{"formula": "monoclinic ZrO2(-111) hydroxylated to 4.5 bridged OH groups/nm²", "case": "C atom (bonded to H, 2 C and Pt, and to Zr of the surface) of intact adsorbed Pt(MeCp)Me3, coverage 0.75 per nm²", "xc": "r2SCAN+rVV10", "bond length C-H [Å]": 1.08, "shortest bond length C-C [Å]": 1.43, "longest bond length C-C [Å]": 1.44, "bond length C-Pt [Å]": 2.33, "bond length C-Zr (to the surface) [Å]": 2.87, "height above the adsorbate-free surface's top heavy atom [Å]": 1.2}
{"formula": "Mo(110)-(2×1) with 0.5 ML of O in threefold hollow sites", "case": "C atom (in C8H21N2Si; bonded to 3 H and C; one of 6 alike) of reacted SiH2(NHtBu)2 (split into C8H21N2Si (on O) and H (on Mo)), coverage 0.55 per nm²", "xc": "r2SCAN+rVV10", "remark": "other products may be lower", "bond length C-H [Å]": 1.09, "bond length C-C [Å]": 1.52, "height above the adsorbate-free surface's top heavy atom [Å]": 2.6}
{"formula": "AlN(10-10) fully covered with Al-NH2 and N-H groups (one NH2 per top Al, one H per top N)", "case": "C atom (bonded to 3 H and Ga; C-Ga 2.00 Å; one of 2 alike) of intact adsorbed GaMe3, coverage 1.08 per nm²", "xc": "r2SCAN+rVV10", "bond length C-H [Å]": 1.09, "height above the adsorbate-free surface's top heavy atom [Å]": 1.7}
{"formula": "bare Pd(111)", "case": "C atom (in C2H5Ga; bonded to 2 H, C and Ga) of reacted GaEt3 (split into C2H5Ga (on Pd) and 2 × C2H5 (on Pd)), coverage 0.95 per nm²", "xc": "r2SCAN+rVV10", "remark": "other products may be lower", "bond length C-H [Å]": 1.09, "bond length C-C [Å]": 1.53, "bond length C-Ga [Å]": 1.97, "height above the adsorbate-free surface's top heavy atom [Å]": 3.8}
{"formula": "bare MgO(100)", "case": "C atom (bonded to 2 H, C and Ga; one of 3 alike) of intact adsorbed GaEt3, coverage 0.71 per nm²", "xc": "r2SCAN+rVV10", "bond length C-H [Å]": 1.10, "bond length C-C [Å]": 1.53, "bond length C-Ga [Å]": 2.03, "height above the adsorbate-free surface's top heavy atom [Å]": 2.7}
{"formula": "bare, distorted (100) surface of cubic TaN", "case": "C atom (bonded to H and 2 C, and to Ta of the surface; C-C 1.36 to 1.47 Å, C-surface Ta 2.85 Å; one of 2 alike) of intact adsorbed MgCp2, coverage 0.65 per nm²", "xc": "r2SCAN+rVV10", "remark": "the thin slab distorts; the surface is metastable, as it has a lower form; partly dissociated, with a bond stretched by over 18%", "bond length C-H [Å]": 1.09, "height above the adsorbate-free surface's top heavy atom [Å]": 1.9}
{"formula": "clean (110) surface of RuAl", "case": "C atom (bonded to H and 2 C, and to Ru of the surface; one of 4 alike) of intact adsorbed phenol, coverage 1.00 per nm²", "xc": "r2SCAN+rVV10", "bond length C-H [Å]": 1.08, "shortest bond length C-C [Å]": 1.44, "longest bond length C-C [Å]": 1.46, "bond length C-Ru (to the surface) [Å]": 2.20, "height above the adsorbate-free surface's top heavy atom [Å]": 2.2}
{"formula": "aminated (001) surface of monoclinic HfO2 with 3.8 bridging NH2 and 3.8 bridging OH groups per nm²", "case": "C atom (bonded to H and 2 C; one of 3 alike) of intact adsorbed pyridine, coverage 0.95 per nm²", "xc": "r2SCAN+rVV10", "remark": "the surface is metastable, as it has a lower form", "bond length C-H [Å]": 1.08, "bond length C-C [Å]": 1.39, "height above the adsorbate-free surface's top heavy atom [Å]": 3.5}
{"formula": "clean C54 TiSi2(001) surface", "case": "C atom (bonded to 3 H and C; one of 6 alike) of intact adsorbed SiH2(NHtBu)2, coverage 0.64 per nm²", "xc": "r2SCAN+rVV10", "remark": "the thin slab distorts; the surface is metastable, as it has a lower form; at best metastable, as a reacted form is lower", "bond length C-H [Å]": 1.09, "bond length C-C [Å]": 1.52, "height above the adsorbate-free surface's top heavy atom [Å]": 3.5}
{"formula": "hydroxylated α-Al2O3(1-102) substrate with 4.1 × 10¹⁴ terminal and 4.1 × 10¹⁴ bridging OH groups per cm²", "case": "C atom (in C2H5S; bonded to 3 H and C) of reacted EtSH (split into C2H5S (on Al) and H (on O)), coverage 0.82 per nm²", "xc": "r2SCAN+rVV10", "remark": "other products may be lower", "bond length C-H [Å]": 1.09, "bond length C-C [Å]": 1.52, "height above the adsorbate-free surface's top heavy atom [Å]": 2.3}
{"formula": "Ru(0001) with one fcc-bound H atom per top-layer Ru atom", "case": "C atom (in C8H23N2Si; bonded to 3 H and C; 4.0 Å above the adsorbate-free surface's top heavy atom; one of 2 alike) of reacted SiH2(NEt2)2 (turned into C8H23N2Si (with H from the slab, on Ru)), coverage 0.63 per nm²", "xc": "r2SCAN+rVV10", "remark": "other products may be lower", "bond length C-H [Å]": 1.09, "bond length C-C [Å]": 1.52}
{"formula": "pristine W(110)", "case": "C atom (bonded to 3 H and C; one of 4 alike) of intact adsorbed SiH3(NiPr2), coverage 0.88 per nm²", "xc": "r2SCAN+rVV10", "remark": "partly dissociated, with a bond stretched by over 18%; at best metastable, as a reacted form is lower", "bond length C-H [Å]": 1.09, "bond length C-C [Å]": 1.53, "height above the adsorbate-free surface's top heavy atom [Å]": 5.0}
{"formula": "Ge(100)-(2×1) with every dimer capped by one OH and one H, the OH groups aligned on one side of the row", "case": "C atom (in C4H12NSi; bonded to 3 H and C; one of 2 alike) of the adsorbed product of the step O-H* + SiH2(NEt2)2 → O-SiH2(NEt2)* + HNEt2, coverage 0.78 per nm²", "xc": "r2SCAN+rVV10", "remark": "the product may have lower forms", "bond length C-H [Å]": 1.09, "bond length C-C [Å]": 1.52, "height above the adsorbate-free surface's top heavy atom [Å]": 2.5}
{"formula": "clean NiSi(010) (Pnma setting, b the shortest axis)", "case": "C atom (bonded to H, 2 C and Co, and to Si of the surface) of intact adsorbed CoCp(CO)2, coverage 0.89 per nm²", "xc": "r2SCAN+rVV10", "remark": "the thin slab distorts; the surface is metastable, as it has a lower form; partly dissociated, with a bond stretched by over 18%", "bond length C-H [Å]": 1.09, "shortest bond length C-C [Å]": 1.51, "longest bond length C-C [Å]": 1.55, "bond length C-Co [Å]": 2.32, "bond length C-Si (to the surface) [Å]": 2.22, "height above the adsorbate-free surface's top heavy atom [Å]": 2.0}
{"formula": "amorphous SiO2 surface with OH at an areal density of 4.1 nm⁻²", "case": "C atom (in CH4Si; bonded to 3 H and Si) of the adsorbed product of the step O-H* + O-SiH2Me* → (O)2SiHMe* + H2 (earlier: SiH3Me binds at O-H and loses H as H2), coverage 0.69 per nm²", "xc": "r2SCAN+rVV10", "remark": "one small patch, and a learned potential made the glass; the surface is metastable, as it has a lower form; the product may have lower forms", "bond length C-H [Å]": 1.09, "bond length C-Si [Å]": 1.84, "height above the adsorbate-free surface's top heavy atom [Å]": 2.0}
{"formula": "NH2- and NH-covered beta-phase Si3N4(0001) (6.0 and 6.0 per nm², respectively)", "case": "C atom (in a molecule with no bond to the surface; bonded to H, 2 C and Hf; one of 5 alike) of intact adsorbed HfCp(NMe2)3, coverage 0.67 per nm²", "xc": "r2SCAN+rVV10", "bond length C-H [Å]": 1.08, "shortest bond length C-C [Å]": 1.41, "longest bond length C-C [Å]": 1.42, "bond length C-Hf [Å]": 2.56, "height above the adsorbate-free surface's top heavy atom [Å]": 4.6}